First-principles data

## hexagonal lanthanum(III) oxide, carbon dopant on a lanthanum site, total magnetization (μB): 2 for q = +3, 1 for q = +2
DD-r2SCAN results
remark: the same atoms are lower as another defect; such values missed their lab check
vertical emission energy if radiative (electron capture at charge +3): 3.77 eV

## short-circuited IrO2(100)/Hf0.5Zr0.5O2(001)/IrO2(100) capacitor with a polar Pca2_1 film and O-terminated electrodes, 8 cation planes thick, ordered alloy, rutile IrO2 strained to fit the film, abrupt single-domain model, polarization counted from cubic fluorite, with 1/2 O added for each outermost cation at its top interface, polarized toward the top interface, reached by spontaneous reversal from the opposite polarity
PBEsol on r2SCAN+rVV10 geometries results
remark: the same calculation in HSE06 missed its lab check
electron barrier (interface that the polarization points away from): 3.18 eV
electron barrier (interface that the polarization points toward): 2.27 eV
hole barrier (interface that the polarization points away from): 0.85 eV
hole barrier (interface that the polarization points toward): 1.76 eV